First-principles data

Li6PO5F in F-43m
functional: HSE06+BSE
binding energy of the lowest direct exciton: 1.647 eV
energy of the lowest bright exciton: 5.540 eV
refractive index at 589 nm with excitons: 1.623

LuSeF in P4/nmm
functional: GGA-PBEsol
remark: without LO-TO splitting
highest zone-center phonon: 313 cm-1